Calculated properties

- α-AlF3(01-12), five-coordinated site, reaction Al(C2H5)* + 2 F* → Al vacancy + AlF2(C2H5)(g) at a top Al atom (originally bonded to 5 F), surface area of 1.92 nm² per cell: r2SCAN+rVV10 (remark: not checked against measurements; a state may be metastable) energy required for desorption of the etch product 4.94 eV
- GaF3(01-12) with one added GaF3 unit, reaction Ga(acac)* + 2 F* → GaF2(acac)(g) at the added Ga atom (originally bonded to 6 F), 2.01 nm² cell: HSE06-D3(BJ)//r2SCAN+rVV10 (remark: not checked against measurements) energy required for desorption of the etch product 2.17 eV
- fluorinated wurtzite ZnO (10-10) surface with an F coverage of 11.9 nm⁻², reaction Zn(C2H5)* + F* → Zn vacancy + ZnF(C2H5)(g) at a top Zn atom (originally bonded to 4 F and 1 O), surface area of 1.34 nm² per cell: RPBE//r2SCAN+rVV10 (remark: not checked against measurements; the surface is metastable, as it has a lower form) energy required for desorption of the etch product 0.33 eV
- amorphous AlOF, reaction Al(Me2amd)3* → Al vacancy + Al(Me2amd)3(g) (Me2amd = N,N'-dimethylacetamidinate) at a top Al atom (originally bonded to 4 F and 2 O), rebuilt surface, 1.39 nm² simulation cell: rev-vdW-DF2//r2SCAN+rVV10 (remark: not checked against measurements; a state may be metastable; one site of one small amorphous model) energy required for desorption of the etch product 3.18 eV
- HfF4(100) surface, reaction Hf(SCH3)2* + 2 F* → Hf vacancy + HfF2(SCH3)2(g) at a top Hf atom (originally bonded to 6 F), surface area of 1.52 nm² per cell: ωB97M-V//r2SCAN+rVV10 (remark: not checked against measurements; a state may be metastable) energy required for desorption of the etch product 4.12 eV
- LaCl3(10-10) surface, reaction La(acac)2* + Cl* → La vacancy + LaCl(acac)2(g) at a top La atom (originally bonded to 8 Cl), surface area of 1.96 nm² per cell: rev-vdW-DF2//r2SCAN+rVV10 (remark: not checked against measurements) energy required for desorption of the etch product 4.10 eV
- LaF3(0001) surface, reaction La(NMe3)* + 3 F* → La vacancy + LaF3(NMe3)(g) at a top La atom (originally bonded to 9 F), surface area of 1.33 nm² per cell: ωB97M-V//r2SCAN+rVV10 (remark: not checked against measurements) energy required for desorption of the etch product 6.37 eV
- δ-phase ZnCl2(100), reaction Zn(CH3)* + Cl* → Zn vacancy + ZnCl(CH3)(g) at a top Zn atom (originally bonded to 4 Cl), surface area of 1.82 nm² per cell: rev-vdW-DF2//r2SCAN+rVV10 (remark: not checked against measurements; a state may be metastable) energy required for desorption of the etch product 1.38 eV
- β-ZrF4(-111) slab, reaction Zr(NMe2)* + 3 F* → Zr vacancy + ZrF3(NMe2)(g) at a top Zr atom (originally bonded to 6 F), surface area of 1.80 nm² per cell: ωB97M-V//r2SCAN+rVV10 (remark: not checked against measurements) energy required for desorption of the etch product 3.07 eV
- adatom-bearing Ni(111), reaction Ni(PF3)2* → Ni(PF3)2(g) at the added Ni atom (originally bonded to 3 Ni), surface area of 1.30 nm² per cell: RPBE//r2SCAN+rVV10 (remark: not checked against measurements; a state may be metastable) energy required for desorption of the etch product 1.50 eV
- fluorinated bixbyite In2O3(111), with 3.4 F per nm², reaction In(NH3)* + 3 F* → In vacancy + InF3(NH3)(g) at a top In atom (originally bonded to 3 O and 3 F), 1.78 nm² cell: HSE06-D3(BJ)//r2SCAN+rVV10 (remark: not checked against measurements; a state may be metastable) energy required for desorption of the etch product 5.47 eV
- β-ZrF4(100) slab, reaction Zr(PMe3)2* + 4 F* → Zr vacancy + ZrF4(PMe3)2(g) at a top Zr atom (originally bonded to 6 F), surface area of 1.54 nm² per cell: RPBE//r2SCAN+rVV10 (remark: not checked against measurements; a state may be metastable) energy required for desorption of the etch product -0.55 eV
- Cl-terminated (-111) surface of monoclinic HfO2 with 9.2 Cl atoms per nm², reaction Hf(en)* + 4 Cl* → Hf vacancy + HfCl4(en)(g) (en = ethylenediamine) at a top Hf atom (originally bonded to 4 O and 3 Cl), surface area of 1.31 nm² per cell: rev-vdW-DF2//r2SCAN+rVV10 (remark: not checked against measurements; includes the strain of a crowded layer; may include a rearrangement of the surface) energy required for desorption of the etch product 1.43 eV
- a-Al2O3 surface, F surface density 7.2 nm⁻², reaction Al(Me2amd)3* → Al vacancy + Al(Me2amd)3(g) (Me2amd = N,N'-dimethylacetamidinate) at a top Al atom (originally bonded to 2 O and 2 F), surface area of 1.11 nm² per cell: HSE06-D3(BJ)//r2SCAN+rVV10 (remark: not checked against measurements; crowded by its periodic images; one patch of a glass that a learned potential made; the surface is metastable, as it has a lower form) energy required for desorption of the etch product 3.19 eV
- ZnF2(110) surface, reaction Zn(C2H5)2* → Zn vacancy + Zn(C2H5)2(g) at a top Zn atom (originally bonded to 5 F), surface area of 1.65 nm² per cell: r2SCAN+rVV10 (remark: not checked against measurements; a state may be metastable) energy required for desorption of the etch product 0.77 eV
- MgCl2(10-14), reaction Mg(NH2)* + Cl* → Mg vacancy + MgCl(NH2)(g) at a top Mg atom (originally bonded to 5 Cl), 1.56 nm² cell: RPBE//r2SCAN+rVV10 (remark: not checked against measurements) energy required for desorption of the etch product 2.52 eV
- ScF3 (100) facet at its site of sixfold coordination, reaction ScCl2* + F* → Sc vacancy + ScFCl2(g) at a top Sc atom (originally bonded to 6 F), surface area of 1.62 nm² per cell: rev-vdW-DF2//r2SCAN+rVV10 (remark: not checked against measurements; includes a rearrangement of the surface; the vacancy's form may be peculiar to r2SCAN+rVV10) energy required for desorption of the etch product 4.34 eV
- amorphous HfOF2, reaction Hf(CH3)4* → Hf vacancy + Hf(CH3)4(g) at a top Hf atom (originally bonded to 6 F), surface area of 1.39 nm² per cell: ωB97M-V//r2SCAN+rVV10 (remark: not checked against measurements; one site of one small amorphous model) energy required for desorption of the etch product 2.67 eV
- adatom-bearing Cu(111), reaction Cu(HCOO)* → Cu(HCOO)(g) at the added Cu atom (originally bonded to 3 Cu), surface area of 1.37 nm² per cell: r2SCAN+rVV10 (remark: not checked against measurements) energy required for desorption of the etch product 3.41 eV
- MgF2(110) surface, reaction Mg(PMe3)* + 2 F* → Mg vacancy + MgF2(PMe3)(g) at a top Mg atom (originally bonded to 5 F), surface area of 1.58 nm² per cell: RPBE//r2SCAN+rVV10 (remark: not checked against measurements) energy required for desorption of the etch product 3.97 eV
- NiCl2(10-14), reaction Ni(CH3CN)2* + 2 Cl* → Ni vacancy + NiCl2(CH3CN)2(g) at a top Ni atom (originally bonded to 5 Cl), 1.44 nm² cell: rev-vdW-DF2//r2SCAN+rVV10 (remark: not checked against measurements; another spin state is close in energy; its electronic state is in doubt) energy required for desorption of the etch product 2.06 eV
- adatom-bearing Rh(111), reaction RhCl2(PMe3)2* → RhCl2(PMe3)2(g) at the added Rh atom (originally bonded to 3 Rh), surface area of 1.55 nm² per cell: RPBE//r2SCAN+rVV10 (remark: not checked against measurements; a state may be metastable; its electronic state is in doubt; r2SCAN+rVV10's magnetism here may be an artefact) energy required for desorption of the etch product 1.23 eV
- (110) face of rutile TiO2 without adsorbates, reaction Ti(hfac)4* + 4 H* (on O) → Ti vacancy holding 4 H + Ti(hfac)4(g) at a top Ti atom (originally bonded to 5 O), surface area of 1.15 nm² per cell: r2SCAN+rVV10 (remark: not checked against measurements; crowded by its periodic images; sensitive to the slab's thickness) energy required for desorption of the etch product 2.49 eV
- CuCl2(001), reaction Cu(TMEDA)* + 2 Cl* → Cu vacancy + CuCl2(TMEDA)(g) (TMEDA = tetramethylethylenediamine) at a top Cu atom (originally bonded to 4 Cl), 1.67 nm² cell: r2SCAN+rVV10 (remark: not checked against measurements; a lower magnetic state may exist; a state may be metastable) energy required for desorption of the etch product 2.34 eV